Calculated properties

| crystal | case | method | remark | result |
|---|---|---|---|---|
| (-111)-oriented monoclinic ZrO2 after surface hydroxylation (4.5 × 10¹⁴ OH/cm² in bridging sites) | surface O atom (bonded to H and Zr; accepting an H bond from O; 0.4 Å above the adsorbate-free surface's top heavy atom) beside intact adsorbed acetic acid, coverage 0.75 per nm² | PBEsol ΔSCF on r2SCAN+rVV10 geometries | its lab check passed, but had no case like this; at best metastable, as a reacted form is lower; a bond of the surface opens | O 1s XPS peak position on a binding-energy scale zeroed at the adsorbate-free surface's vacuum level and calibrated with one measured line 536.45 eV; O 1s binding energy shift relative to the substrate peak 1.63 eV |
| hydroxylated bixbyite Y2O3(111) substrate with 3.1 × 10¹⁴ bridging OH groups/cm² | surface O atom (bonded to 3 Y; 0.6 Å below the surface's top heavy atom; one of 9 alike) | PBEsol ΔSCF on r2SCAN+rVV10 geometries | its lab check passed, but had no case like this | O 1s photoelectron peak position on a vacuum-referenced binding-energy scale calibrated with one experimental line 532.77 eV; O 1s binding energy shift relative to the substrate peak -0.37 eV |
| bare, unpassivated NiSi(010) (space group No. 62, Pnma setting, b shortest) | O atom (bonded to 2 Si and Ni of the surface) of reacted O3 (split into O (on Si) and 2 × O (on Ni and Si)), coverage 0.89 per nm² | PBEsol ΔSCF on r2SCAN+rVV10 geometries | its lab check passed, but had no case like this; the thin slab distorts; the surface is metastable, as it has a lower form; other products may be lower | O 1s binding energy (referenced to the Fermi level, calibrated to one measured line) 531.20 eV |
| bare, unpassivated amorphous InGaZnO4 | surface O atom (bonded to Ga, Zn and In, and to Zn of the adsorbate; 1.9 Å below the adsorbate-free surface's top heavy atom) beside intact adsorbed ZnCl2, coverage 0.86 per nm² | PBEsol ΔSCF on r2SCAN+rVV10 geometries | its lab check passed, but had no case like this; one small patch, and a learned potential made the glass | O 1s XPS peak position on a binding-energy scale zeroed at the adsorbate-free surface's vacuum level and calibrated with one measured line 536.64 eV; O 1s binding energy shift relative to the substrate peak 0.55 eV |
| (101) surface of α-cristobalite SiO2 bearing 2.4 trimethylsiloxy and 2.4 OH groups per square nanometer | O atom (in O3; bonded to O, and to C of the surface; accepting an H bond from O) of reacted O3 (turned into CH3O3 (with CH3 from the slab, on Si)), coverage 0.61 per nm² | HSE06 ΔSCF on r2SCAN+rVV10 geometries | its lab check passed, but had no case like this; one of several forms of this termination; other products may be lower; less sure, as electrons probably drifted into a level that the hole pulls down | O 1s XPS peak position on a binding-energy scale zeroed at the adsorbate-free surface's vacuum level and calibrated with one measured line 539.10 eV; O 1s binding energy shift relative to the substrate peak 1.87 eV |
| Ru(0001) with one hcp-bound O atom per four top-layer Ru atoms (2×2 periodicity) | surface O atom (bonded to Ru, and to W of the adsorbate; 0.8 Å above the adsorbate-free surface's top heavy atom) beside intact adsorbed WF6, coverage 0.99 per nm² | PBEsol ΔSCF on r2SCAN+rVV10 geometries | its lab check passed, but had no case like this; partly dissociated, with a bond stretched by over 18%; a bond of the surface opens | O 1s binding energy (referenced to the Fermi level, calibrated to one measured line) 530.37 eV |
| TiN(111) with a complete O monolayer at the would-be N positions and 1/3 ML of H bound to O | surface O atom (bonded to 3 Ti; accepting an H bond from N; 0.1 Å below the adsorbate-free surface's top heavy atom) beside reacted N2H4 (turned into H5N2 (with H from the slab, with no bond to the surface)), coverage 1.08 per nm² | r2SCAN ΔSCF on r2SCAN+rVV10 geometries | its lab check passed, but had no case like this; an idealized termination; other products may be lower | O 1s binding energy (referenced to the Fermi level, calibrated to one measured line) 530.36 eV |
| a-Al2O3 on monolayer MoS2 | mean line of the regular O atoms inside the amorphous Al2O3 in a stack | PBEsol ΔSCF on HSE06+D3(BJ) geometries | one small model of the interface | core-level O 1s binding energy (from the valence band maximum of monolayer MoS2, calibrated to one measured line) 529.88 eV |